First-principles data

| Crystal | Space group | Case | experiment | Functional | Result |
|---|---|---|---|---|---|
| Sr₃GaN₃ | P6₃/m | - | - | HSE06 | largest principal value of the lattice thermal conductivity tensor at 300 K (HSE06, phonon BTE) 6.37 W/mK; increase in lattice thermal conductivity on isotopic purification at 300 K (HSE06) 0.3 % |
| InP | - | - | formation enthalpy = -88.7 kJ/mol, or -0.46 eV/atom (298 K) | r2SCANh | formation energy -0.41 eV atom⁻¹ |
| Co₂Ge₃O₈ | Pmn2₁ | - | - | r2SCAN | maximum on-site magnetic moment 2.56 μB; magnetisation μ0M 0.00 T; energy advantage of parallel spin alignment over the best alternative arrangement -7 meV per magnetic atom |
| MgGa2SnN4 | Pmn21 | (110) surface | - | r2SCAN | γ_surf 1.59 J m-2 |
| Ti₆ON₂ | P3̄1m | - | - | r2SCAN, harmonic | upper limit of the r2SCAN phonon spectrum 577 cm^-1; r2SCAN minimum phonon frequency ω_min over cell-doubling modes (< 0 if imaginary) 82 cm^-1; r2SCAN ratio of the top to the bottom of the first phonon gap (1 if gapless) 1.14; harmonic ρc_v(298 K) from r2SCAN 2.689 MJ/(m³·K) |
| SrLa₃Te₄ | R3̄m | - | - | r2SCAN+rVV10 | V/N 34.4 Å³/atom |
| chalcopyrite CuAlS₂ | - | temperature: 300 | - | HSE06 | largest principal value of the lattice thermal conductivity tensor at 300 K (HSE06, phonon BTE) 6.15 W/mK; isotopically pure mean κL at 300 K (HSE06, BTE) 6.09 W/mK; proportion of heat-carrying phonon scattering due to 4-phonon interactions at 300 K (Peierls-Boltzmann equation, HSE06 hybrid functional) 14.9 %; phonon mean-free-path at a normalised accumulated thermal conductivity of 0.5 at 300 K (Peierls–Boltzmann equation, HSE06) 197.3 nm; lattice thermal conductivity κa at 300 K (Boltzmann transport, HSE06 hybrid functional) 6.02 W/mK; lattice thermal conductivity along the b axis at 300 K from the Boltzmann transport equation with HSE06 6.02 W/mK |
| AgCu2AsTe4 | I-42m | - | - | HSE06 | calculated band gap 0.00 eV |
| CaPtTeO₆ | P312 | temperature: 300, mass of: Ca, mass: 138.9 | - | Boltzmann equation in r2SCAN, with Ca's mass set to 138.9 | relative coherence contribution to the lattice thermal conductivity at 300 K (BTE, r2SCAN, one element's mass changed) 0.84 %; four-phonon contribution to the total scattering rate of heat-carrying phonons at 300 K with one element's mass modified (BTE, r2SCAN) 6.4 %; phonon MFP at 50% κL accumulation at 300 K from the r2SCAN BTE with the atomic mass of one element modified 45.1 nm; κL along a at 300 K (BTE, r2SCAN, one element's mass modified) 14.65 W/mK; κl,b (300 K, BTE, r2SCAN, mass substitution on one element) 14.65 W/mK; κL along c at 300 K (r2SCAN BTE, mass of one atomic species changed) 5.66 W/mK |
| SmPd₂Ge | Pnma | - | - | r2SCAN | width of the photon-energy interval showing hyperbolic behaviour 0.00 eV; CIE 1976 a,b chroma 9; CIE 1976 lightness (L*) 78; a* (CIE 1976 L*a*b*) -2; b* color value (+ yellow, − blue) 8; lowest principal plasma energy 1.75 eV |
| Ta₁₁Al₄ | P2/m | - | - | Meep, on r2SCAN | wire-grid PER at 365 nm 29.9 dB; WGP transmission T (λ = 365 nm) 66 % |
| AuCu3-type YbSn₃ | - | - | - | the Boltzmann equation for a metal (r2SCAN, scaled by Ziman's formula, with PBEsol's spin-orbit correction) | electron-phonon resistivity at 77 K in the Ziman approximation 3.91 μΩ·cm |
| Zn₂TeS | P4̄m2 | - | - | r2SCAN+rVV10 | mass density 5.13 g/cc; energy relative to competing phases 66 meV atom⁻¹; cohesive energy 2.92 eV atom⁻¹ |
| trigonal LaSc₃(BO₃)₄ | - | - | - | r2SCAN+U | bulk modulus K 160 GPa |
| MnFeAl4 | P4/mmm | - | - | r2SCAN+rVV10 | maximum on-site magnetic moment 2.87 μB; magnetisation μ0M 0.00 T; absolute value of the spin polarization at EF 0.00 %; energy advantage of parallel spin alignment over the best alternative arrangement -12 meV per magnetic atom |
| Hg₃TeSe₂ (101) surface | Cc | - | - | r2SCAN+rVV10 | γ_surf 0.29 J m-2 |
| TiNb₃S₆ | P6₃22 | - | - | r2SCAN | V/N 18.2 Å³/atom |
| Tm₅Pt₂Te₂ | Cmce | - | - | Boltzmann equation in r2SCAN | relative coherence contribution to the lattice thermal conductivity at 300 K (BTE, r2SCAN) 17.22 %; mean relative phonon linewidth at 300 K (r2SCAN) 2.2 % |
| Li3CdIn | R3m | - | - | PBEsol | net magnetization 0.00 μB/atom |
| Ca₂Pd₂Bi (100) surface | Fdd2 | - | - | r2SCAN | workfunction 3.27 eV |
| Mg₂TeSe | R3m | - | - | G0W0 with spin-orbit coupling | calculated band gap 3.28 eV |
| Nb₄C₃ | C2/m | - | - | r2SCAN | V/N 12.6 Å³/atom |
| 6H hexagonal perovskite Ba₃SrTa₂O₉ | - | - | - | HSE06 | calculated Eg (direct) 5.74 eV |
| Y₂CTe | P6₃/mmc | - | - | r2SCAN | V/N 22.5 Å³/atom |
| Mg5SeS4 | I4/mmm | - | - | G₀W₀@r2SCAN, with spin-orbit coupling where it matters, at 300 K | DOS mass of electrons mde from G0W0 quasiparticle bands 0.67 m_e |
| SmIrSb (210) surface | Pnma | - | - | r2SCAN | workfunction 3.63 eV |
| Co2N | Pnnm | - | - | r2SCAN | net magnetization 0.00 μB/atom |
| PbCuAsO4 | P-1 | - | - | r2SCANh | calculated Eg (direct) 3.14 eV; calculated energy gap including spin-orbit interaction 2.87 eV; mass density 6.30 g/cc; energy relative to competing phases 4 meV atom⁻¹ |
| Si2Se | Cmce | temperature: 300, grain: 20 | - | r2SCAN | 4ph scattering rate Γ_4ph normalised by the total rate for heat-carrying modes at 300 K (BTE with r2SCAN force constants) 9.3 %; Λ50 at 300 K (phonon BTE, r2SCAN) 49.0 nm |
| rock-salt HfN | - | - | formation enthalpy = -373.6 kJ/mol (cubic, 298 K) | r2SCAN | formation energy -1.92 eV atom⁻¹ |
| Ti3VS6 | R-3 | (11-20) surface | - | r2SCAN | workfunction 5.12 eV |
| MgZn₂N₂ | Ibca | - | - | r2SCAN | mass density 5.19 g/cc; energy relative to competing phases 0 meV atom⁻¹ |